r2SCAN+rVV10 run on amorphous SiO2 with 4.1 OH/nm², reaction [C2F3O2]* + Hf(NMe2)4 → NMe2* + [C2F3O2]Hf(NMe2)3 (Hf(NMe2)4 = tetrakis(dimethylamido)hafnium) at a full inhibitor layer of CF3COOH (bound by CF3COOH + OH* → C2O2F3* + H2O; 3.4 per nm²), in-plane cell area 1.45 nm² (remark: not checked against measurements; a higher saddle may lie on the way; from a constrained structure, not a true saddle; one patch of a glass that a learned potential made; the slab has a lower form) finished: apparent activation energy relative to the separated reactants = -0.70 eV
LAK on r2SCAN geometries run on low-density a-InGaZnO4 model with ρ = 5.53 g·cm⁻³, In atom (bonded to 5 O at 2.01 to 2.21 Å), quenched, defect-free, sample ID 7 (remark: such values missed their lab check, which had only other elements; a learned potential made the glass) finished: ¹¹⁵In NMR quadrupolar coupling parameter C_Q = 95 MHz
ωB97M-V/SMD//B3LYP-D4 run on first transition state in the aqueous cleavage of the Si-Ge bond of Si(OSiH3)3-GeH3 (a cluster model of SiGe under its native oxide) by HF, 3 further explicit waters, etchant at 1 mol/L, associative path; at this point: Si-F forms and H transfer finished: WBI(Si–Ge_leaving) = 0.89, IAO charge on the central Si atom = 1.52 e, IAO charge on the leaving Ge = 0.17 e, Wiberg bond index of the forming Si–F bond = 0.25
r2SCAN+rVV10 run on bare cubic TaN(100), distorted, C atom (bonded to H, O and 2 C) of intact adsorbed iPrOH, coverage 0.65 per nm² (remark: the thin slab distorts; the surface is metastable, as it has a lower form) finished: carbon–hydrogen bond length = 1.10 Å, carbon–oxygen bond length = 1.46 Å, d_C-C = 1.51 Å, height above the topmost non-hydrogen atom of the adsorbate-free surface = 2.5 Å